formula & space group & method & E$_{mix}$ (ref. TiO$_{2}$ and SnO$_{2}$, both Pbcn) [meV per atom] \\
\hline
TiSn$_{7}$O$_{16}$ & No. 5 & r2SCAN & 8.457 \\